Calculated properties

DFT-r2SCAN predicts that KSrBP2O8 (Cc) has a size of the Sr NMR quadrupolar coupling C$_{Q}$ of 55.4 MHz, a highest pure quadrupole resonance frequency of strontium of 9.11 MHz, a zz component of the B electric-field-gradient tensor in its principal axis system of 0.094 ×10²¹ V/m², an EFG asymmetry parameter η at the B site of 0.88, a size of the B NMR quadrupolar coupling C$_{Q}$ of 0.093 MHz and a highest pure quadrupole resonance frequency of boron of 0.052 MHz. DFT-r2SCAN gives KMgAlF$_{6}$ (Imma) a r2SCAN band gap without spin-orbit coupling of 7.40 eV. r²SCAN+rVV10 gives K6OI2Cl2 (C2/m) an E_above_hull of 63 meV per atom, an E$_{coh}$ per atom of 3.01 eV per atom, a mass density of 2.42 g cm⁻³ and a formation energy per atom including spin-orbit coupling of -1.735 eV per atom. DFT-r2SCAN predicts that Ag$_{2}$GaS$_{3}$ (Imm2) has an Ag 4d partial density of states at the Fermi level per eV per Ag atom of 0.40, a Ga 4s partial density of states at the Fermi level per eV per Ga atom of 0.003, a Ga 4p partial density of states at the Fermi level per eV per Ga atom of 0.025 and a S 3p partial density of states at the Fermi level per eV per S atom of 0.66. r²SCAN+rVV10 gives europium(III) iodide (EuI$_{3}$) (Cmcm) a Eu local moment of 6.55 Bohr magnetons. r²SCAN+rVV10 predicts that BaAu$_{2}$GeSe$_{4}$ (I222) has an energy separation ΔE to the next valence band of 1.16 eV. DFT-r2SCAN predicts that Cu4O(PO4)2 (Pnma) has a 44 component of the elastic stiffness tensor in Voigt notation of 25.5 GPa, a 55 component of the elastic stiffness tensor in Voigt notation of 37.7 GPa and a 66 component of the elastic stiffness tensor in Voigt notation of 62.0 GPa. DFT-r2SCAN gives Pd$_{3}$Cu$_{2}$Zn$_{4}$ (C2/m) a zz component of the Cu electric-field-gradient tensor in its principal axis system of 3.97 ×10²¹ V/m², an EFG asymmetry parameter η at the Cu site of 0.15, a size of the Cu NMR quadrupolar coupling C$_{Q}$ of 21.1 MHz and a highest pure quadrupole resonance frequency of copper of 10.6 MHz. DFT-r2SCAN gives ZrTi$_{2}$Ni$_{2}$Pd$_{2}$As$_{4}$ (Pm) a 46 component of the elastic stiffness tensor in Voigt notation of 1.0 GPa. r²SCAN+U predicts that Ba$_{2}$LuNpO$_{6}$ (Fm$\bar{3}$m) has a Ba 5p electron count per atom (filled states) of 5.9, an occupied Ba 5p band center relative to the valence band maximum of -12.68 eV, a Lu 5d electron count per atom (filled states) of 1.3, an occupied Lu 5d band center relative to the valence band maximum of -3.82 eV, a Lu 4f electron count per atom (filled states) of 14 and an occupied Lu 4f band center relative to the valence band maximum of -2.75 eV. DFT-r2SCAN predicts that Zr$_{2}$MoGa$_{2}$ (P4/mbm) has a worst-axis resistivity scaling figure of merit ρ$_{0}$ × λ of 17.2 ×10⁻¹⁶ Ω m². r²SCAN+rVV10 predicts that CsHg$_{2}$Br$_{5}$ (P2$_{1}$/m) has a Cs 5p electron count per atom (filled states) of 6.0, an occupied Cs 5p band center relative to the valence band maximum of -6.59 eV, a Hg 5d electron count per atom (filled states) of 9.9, an occupied Hg 5d band center relative to the valence band maximum of -5.67 eV, a Br 4p electron count per atom (filled states) of 5.6 and an occupied Br 4p band center relative to the valence band maximum of -1.36 eV. DFT-r2SCAN gives MgNi$_{3}$Al$_{9}$ (C2/m) an unscreened Drude plasma frequency ħω_p of 4.29 eV, a lowest principal unscreened plasma frequency of 4.17 eV, a lowest plasmon frequency of 16.89 eV, a localised surface plasmon Q factor (−ε$_{1}$/ε$_{2}$) for 633 nm light of 0.31, a solar absorptance at zero transmittance of 31 % and a T$_{lum}$ (film thickness 10 nm) of 14 %. r²SCAN shifted to the HSE06 gap gives BaCa$_{2}$O$_{3}$ (P$\bar{3}$m1) a threshold energy for direct absorption of 1 per micrometer of 4.09 eV, a computed onset energy in excess of the band gap E$_{g}$ of 0.22 eV, a threshold energy for direct absorption of 10 per micrometer of 4.50 eV, a direct contribution to the absorption coefficient at 589 nm of 0.00 per μm and an ideal solar cell efficiency for a 0.5 μm thick absorber with direct absorption only of 0.0 %. r²SCAN+U gives NiRhF$_{6}$ (R$\bar{3}$) a nearest-neighbour bond length d(Rh–F) of 1.92 Å and a nearest-neighbour bond length d(Ni–F) of 1.99 Å. DFT-HSE06 gives Fr$_{2}$AgF$_{6}$ (I4/mmm) a size of the largest magnetic moment inside any silver atomic sphere of 0.38 Bohr magnetons and a size of the largest magnetic moment inside any fluorine atomic sphere of 0.17 Bohr magnetons. DFT-r2SCAN gives SrPtGaAl$_{2}$ (I4mm) an Al 3p electron count per atom (filled states) of 2.2 and a band center ε_3p − E$_{F}$ of occupied Al states of -3.35 eV. r²SCAN+U gives TlYPuCl6 (P-31c) a nearest-neighbour bond length d(Y–Cl) of 2.65 Å, a nearest-neighbour bond length d(Pu–Cl) of 2.87 Å and a nearest-neighbour bond length d(Tl–Cl) of 3.22 Å. r²SCAN+U+rVV10 predicts that TlTiSn$_{2}$Cl$_{8}$ (P$\bar{1}$) has a net magnetization of 0.037 T. r²SCAN+rVV10 predicts that La$_{6}$SnP$_{2}$Te$_{3}$ (C2/m) has an atomic volume of 32.0 A^3/atom. r²SCAN+U predicts that Rb2NaPu3O12 (R-3m) has an average Bader volume per Rb atom of 31.1 Å³, an average Bader volume per Na atom of 8.2 Å³, an average Bader volume per Pu atom of 13.2 Å³ and an average Bader volume per O atom of 16.9 Å³. r²SCAN+rVV10 gives LiPd$_{2}$S$_{3}$ (R$\bar{3}$m) a Pd 4d electron count per atom (filled states) of 8.8, an occupied Pd 4d band center relative to the valence band maximum of -3.01 eV, a S 3p electron count per atom (filled states) of 4.6 and an occupied S 3p band center relative to the valence band maximum of -3.11 eV. DFT-r2SCAN predicts that ordered W$_{0.5}$Mo$_{0.5}$Cr (P4/mmm) has an absorptive part of the interband relative permittivity at 3 eV of 28 and an absorptive part of the interband relative permittivity at 5 eV of 18. DFT-r2SCAN predicts that ordered Hf$_{0.75}$Ti$_{0.25}$C (Cmmm) has an absorptive part of the interband relative permittivity at 3 eV of 12 and an absorptive part of the interband relative permittivity at 5 eV of 9.4. DFT-r2SCAN gives La$_{2}$AgAl (Pmm2) a nearest-neighbour bond length d(Ag–Al) of 3.09 Å, a nearest-neighbour bond length d(La–Ag) of 3.18 Å and a nearest-neighbour bond length d(La–Al) of 3.25 Å. r²SCAN+rVV10 predicts that C$_{5}$H$_{6}$ClNO$_{5}$ (P$\bar{1}$) has an energy separation ΔE to the next valence band of 0.24 eV. DFT-r2SCAN gives Cu$_{5}$Sn (C2/m) a Fermi-level DOS including spin-orbit effects of 0.28 per eV per atom. DFT-r2SCAN predicts that Cs$_{2}$HgZnF$_{6}$ (Fm$\bar{3}$m) has a m$_{e}$* of 0.46 m0. DFT-r2SCAN gives Sc$_{2}$FeAuC (P4/mmm) an interband ε$_{2}$ averaged over 800–2500 nm of 25. DFT-r2SCAN predicts that LiCuPtO$_{4}$ (Imma) has a computed E$_{gap}$ of 0.56 eV. DFT-r2SCAN predicts that LaIrC$_{2}$ (Cc) has a C–C nearest-neighbor distance of 1.37 Å, a nearest-neighbour bond length d(Ir–C) of 2.05 Å and a nearest-neighbour bond length d(La–C) of 2.83 Å. DFT-r2SCAN predicts that CuInS2 (Pnma) has a Cu 3d electron count per atom (filled states) of 9.7, an occupied Cu 3d band center relative to the valence band maximum of -1.67 eV, an In 5s electron count per atom (filled states) of 1.0, an occupied In 5s band center relative to the valence band maximum of -6.15 eV, an In 5p electron count per atom (filled states) of 1.5 and a S 3p electron count per atom (filled states) of 4.8.